Calculated properties

r²SCAN + SOC run on SrSe2O5 (P-1), holes (remark: The holes are so heavy that they may hop rather than move in bands, which the calculation assumes) finished: Seebeck coefficient S at T = 600 K and doping concentration 1e+18 cm⁻³ = 743 μV/K, Seebeck coefficient S at T = 600 K and doping concentration 1e+19 cm⁻³ = 544 μV/K, Seebeck coefficient S at T = 600 K and doping concentration 1e+20 cm⁻³ = 346 μV/K, Seebeck coefficient S at T = 600 K and doping concentration 1e+21 cm⁻³ = 152 μV/K
r²SCAN + SOC run on orthorhombic K₂CdPb (Cmcm, #63) (remark: The undoped crystal's own electrons and holes change the coefficient by 10 μV/K or more up to 10¹⁸ per cm³ at 300 K, up to 10²⁰ at 600 K and up to 10²⁰ at 900 K, and the second set's often at heavier doping and lower temperature too. Those values, of which some even have their sign reversed, hang on the gap, and on giving electrons and holes the same relaxation time. r2SCAN usually makes a gap too narrow. HSE06 gives these bands a gap of 0.36 eV) finished: intrinsic a-axis thermopower at 300 K = 60 μV/K, intrinsic a-axis thermopower at 600 K = 58 μV/K, intrinsic a-axis thermopower at 900 K = 79 μV/K, Seebeck tensor component S_bb at 300 K without doping = 295 μV/K, Seebeck tensor component S_bb at 600 K without doping = 188 μV/K, Seebeck tensor component S_bb at 900 K without doping = 182 μV/K
r2SCAN meta-GGA run on LiSr2SiO4F (P21/m) finished: rms displacement u_rms of Li along [100] at T = 298 K = 0.108 Å, rms displacement of Li along the b axis at 298 K = 0.103 Å, rms displacement of Li along c at 298 K = 0.112 Å, rms displacement u_rms of Sr along [100] at T = 298 K = 0.089 Å, rms displacement of Sr along the b axis at 298 K = 0.095 Å, rms displacement of Sr along c at 298 K = 0.074 Å
HSE06 + SOC run on monoclinic BaC₂ (C2/c, #15), electrons finished: Seebeck coefficient S at T = 600 K and doping concentration 1e+18 cm⁻³ = -521 μV/K, Seebeck coefficient S at T = 600 K and doping concentration 1e+19 cm⁻³ = -325 μV/K, Seebeck coefficient S at T = 600 K and doping concentration 1e+20 cm⁻³ = -144 μV/K